At the GW (G0W0 from PBE) level, ScGaAlN3 (space group P3m1) (strained +1.8% in shear between [0001] and [11-20]) shows a calculated band-gap energy of 2.49 eV.
At the BEEF-vdW level, BaCaIn2Bi4 (space group Imma) (in the unit cell of BaCaMg2Bi4) shows a calculated band-gap energy of 0.00 eV.
At the vdW-DF level, Ge6Si3C (space group R3m) (-1.2% biaxial strain in the (0001) plane) shows a calculated band-gap energy of 0.00 eV.
According to GW (G0W0 from r²SCAN), Pb2Hg2SSe3 (space group Cm) has a calculated band-gap energy of 0.63 eV.